DFT results

* Au2 Ti1 Zn2 (space group Cmcm), (0 1 0) facet, 8.6 Å film: HSEsol (remark: doubtful: it includes the strain energy of another functional's geometry) surface energy 1.33 J/m2
* Au1 Ir1 Sn4 (space group P4/mmm), (1 0 1) facet, 15.0 Å film: r2SCAN+SOC (remark: doubtful: it includes the strain energy of another functional's geometry) surface energy 0.54 J/m2
* Cd1 In1 Li1 Se3 (space group Cm), (0 1 0) facet, 10.5 Å film: GGA-PBEsol surface energy 0.38 J/m2
* hafnium germanate (HfGeO4) (space group P4/nbm), (1 0 0) facet, 12.7 Å film: r2SCAN+D3(BJ)-ATM surface energy 1.29 J/m2